DFT results

monoclinic Al₂Ag₂SeS₃(001) (space group C2), outermost layer S, subsurface Al and, on the other side, outermost layer Ag, subsurface Se
functional: r2SCAN meta-GGA
mean surface energy: 0.47 J/m²
filled surface states above valence top: 0.14 eV
mean tensile surface stress averaged over directions: 0.0 N/m

La3Y4S8 (space group C2/m), (20-1) surface, ending in La2YS4 over LaY3S4 and, on the other side, ending in LaY3S4 over La2YS4
functional: r2SCAN meta-GGA
mean surface energy: 0.63 J/m²
mean tensile surface stress averaged over directions: 1.0 N/m

rhombohedral NbLi₇O₆(112̄3) (space group R3), outermost layer Li, subsurface 2 Li and, on the other side, outermost layer Li, subsurface Li and Li
functional: r2SCAN meta-GGA
mean surface energy: 0.85 J/m²
filled surface states above valence top: 0.33 eV
mean tensile surface stress averaged over directions: 0.5 N/m

CeMg2Si2-type Pd₂BaAs₂(100), outermost layer BaPd, subsurface PdAs₂ and, on the other side, outermost layer PdAs₂, subsurface BaPd
functional: r2SCAN meta-GGA
mean surface energy: 1.13 J/m²
mean tensile surface stress averaged over directions: 0.4 N/m

Ta4C3N (space group Pm-3m), (210) surface, ending in TaC (out of Ta2CN) over Ta2C2 and, on the other side, ending in TaN (out of Ta2CN) over Ta2C2
functional: r2SCAN meta-GGA
mean surface energy: 2.47 J/m²
mean tensile surface stress averaged over directions: 2.6 N/m

A15 PtMo₃(100), outermost layer Mo₂Pt, subsurface Mo and, on the other side, outermost layer Mo, subsurface Mo₂Pt
functional: r2SCAN meta-GGA
mean surface energy: 2.89 J/m²
mean tensile surface stress averaged over directions: 2.6 N/m

LaMg2AuGa (space group I4mm), (112) surface, ending in Au over LaMg2 and, on the other side, ending in Ga over LaMg2
functional: r2SCAN meta-GGA
mean surface energy: 0.94 J/m²
mean tensile surface stress averaged over directions: 0.2 N/m

orthorhombic InAu₃Mg₂Y₃(131) (space group Amm2), outermost layer MgAu, subsurface Y and, on the other side, outermost layer 2 Au, subsurface 2 Y
functional: r2SCAN meta-GGA
mean surface energy: 1.07 J/m²
mean tensile surface stress averaged over directions: 0.8 N/m

Cu2MgSiSeS3 (space group Cm), (11-2) surface, ending in Cu over S and, on the other side, ending in Se over Si
functional: r2SCAN meta-GGA
mean surface energy: 0.59 J/m²
empty surface states below conduction bottom: 0.65 eV
mean tensile surface stress averaged over directions: 0.3 N/m

tetragonal Mg₄YSr₃(100) (space group P4/mmm), outermost layer half a plane of Mg, subsurface Sr₃Y
functional: r2SCAN meta-GGA
mean surface energy: 0.71 J/m²
mean tensile surface stress averaged over directions: 0.4 N/m

YSc6Zr (space group P-6m2), (10-11) surface, ending in ScZr over YSc and, on the other side, ending in 2 Sc over 2 Sc and YSc
functional: r2SCAN meta-GGA
mean surface energy: 1.32 J/m²
mean tensile surface stress averaged over directions: 0.8 N/m

hexagonal Rh₆MgAs₄(101̄1) (space group P6̄m2), outermost layer half a plane of Rh, subsurface Mg and, on the other side, outermost layer half a plane of Rh, subsurface As
functional: r2SCAN meta-GGA
mean surface energy: 1.28 J/m²
mean tensile surface stress averaged over directions: 1.1 N/m

RbNdTa2O7 (space group P4/mmm), (100) surface, ending in RbNdO2 over Ta2O5 and, on the other side, ending in Ta2O5 over RbNdO2
functional: r2SCAN meta-GGA
mean surface energy: 0.80 J/m²
mean tensile surface stress averaged over directions: -0.2 N/m

Cu3N (space group Pm-3m), (210) surface, ending in Cu over Cu2N and, on the other side, ending in Cu2N over Cu
functional: r2SCAN meta-GGA
mean surface energy: 1.14 J/m²
mean tensile surface stress averaged over directions: 1.7 N/m

monoclinic Al₂GaCu₃Se₆(111) (space group C2), outermost layer 3 Se, subsurface 3 Al, 3 Se and Ga₂Al and, on the other side, outermost layer 3 Cu, subsurface 3 Se, 3 Cu, 3 Se and Ga₂Al
functional: r2SCAN meta-GGA
mean surface energy: 0.49 J/m²
mean tensile surface stress averaged over directions: 0.0 N/m

cubic Ag₂Na(111) (space group Fd3̄m), outermost layer Ag, subsurface Na and, on the other side, outermost layer Na, subsurface 3 Ag
functional: r2SCAN meta-GGA
mean surface energy: 0.69 J/m²
mean tensile surface stress averaged over directions: 0.7 N/m